{"compound": "Mg3Ga2O6", "space_group": "R3m", "method": "LAK", "remark": "doubtful: it includes the strain energy of another functional's geometry", "enthalpy of formation [eV/atom]": -2.58}
{"compound": "Bi₂TeO₆", "space_group": "Cmce", "system": "-2% biaxial strain parallel to (100)", "method": "GAM", "elastic strain energy [meV per atom]": 8.641, "average of the two in-plane principal stresses (tension taken as positive) [GPa]": -4.611}
{"compound": "ordered Cs₀.₅K₀.₅AlPb", "space_group": "P4mm", "system": "constrained to the CsKIn₂Pb₂ lattice", "method": "HSEsol", "average DOS within approximately ±0.2 eV of the Fermi level [states/eV per atom]": 0.267}
{"compound": "CN", "space_group": "Pnnm", "method": "DFT (LDA)", "theoretical Eg [eV]": 3.93}
{"compound": "VPd₇", "space_group": "Fm3̄m", "method": "hybrid DFT (HSE06)", "average volume per atom [Å³ per atom]": 15.0}
{"compound": "gamma-Li₃PO₄", "method": "DFT (r2SCAN)", "enthalpy of formation [eV/atom]": -2.59, "measured": "Li3PO4 (lithiophosphatite): formation enthalpy -2092 kJ/mol, or -2.7103 eV/atom (298 K)"}
{"compound": "WAs", "space_group": "Cmcm", "system": "+3% biaxial strain parallel to (001)", "method": "hybrid DFT (HSE06)", "theoretical Eg [eV]": 0.00}
{"compound": "monoclinic Y₂O₃", "system": "under 20 GPa pressure", "method": "MS1", "remark": "doubtful", "conduction-band effective mass [mₑ]": 1.35}
{"compound": "Ba4Ta2O9", "space_group": "P63/m", "system": "+2.4% uniaxial strain along [1-100], other dimensions held", "method": "hybrid DFT (HSE06)", "avg. NN distance rNN [Å]": 2.154, "shortest Ta–neighbor distance in the first coordination shell [Å]": 1.895, "first-shell Ta bond distance (max.) [Å]": 1.899}
{"compound": "MnB₄", "space_group": "Immm", "method": "SCAN", "remark": "doubtful: it includes the strain energy of another functional's geometry", "enthalpy of formation [eV/atom]": -0.22}
{"compound": "TiSe3", "space_group": "Cmcm", "system": "at 1 GPa", "method": "rev-vdW-DF2", "theoretical Eg [eV]": 0.00}
{"compound": "CoSe", "space_group": "P4₂/mmc", "method": "DFT (r2SCAN)", "remark": "doubtful", "average DOS within approximately ±0.2 eV of the Fermi level [states/eV per atom]": 0.992, "Fermi velocity averaged over the Fermi surface [10⁵ m/s]": 2.639}
{"compound": "AgP₃O₈", "space_group": "C2/m", "method": "DFT (PBEsol)", "theoretical Eg [eV]": 2.97}
{"compound": "Cu₃AgGa₂Al₂Te₈", "space_group": "C2", "system": "+1.6% biaxial strain parallel to (001)", "method": "DFT (r2SCAN)", "elastic strain energy [meV per atom]": 4.442, "average of the two in-plane principal stresses (tension taken as positive) [GPa]": 1.574}
{"compound": "VS₂H", "space_group": "R3m", "method": "DD-RSH-CAM", "theoretical smallest direct gap [eV]": 2.747}
{"compound": "PdPtNi₂Si₄", "space_group": "P1", "system": "P1 ordering, 33% unlike pairs", "method": "DFT (PBEsol)", "average volume per atom [Å³ per atom]": 13.3}